Computed values

1. wurtzite ZnO in P63mc, Ag on Zn's site next to Mg on Zn's site, charge -1, atom: Ag with 4 O at 2.28 to 2.30 Å, part of the defect: r²SCAN ΔSCF (remark: such values missed their lab check, which had only other elements) Ag 3d core-level binding energy shift relative to substitutional Ag on the Zn site in charge state -1 0.05 eV, initial-state contribution to the Ag 3d core-level shift relative to substitutional Ag on the Zn site in charge state -1 0.04 eV, final-state contribution to the Ag 3d core-level shift relative to Ag on the Zn site in charge state -1 0.01 eV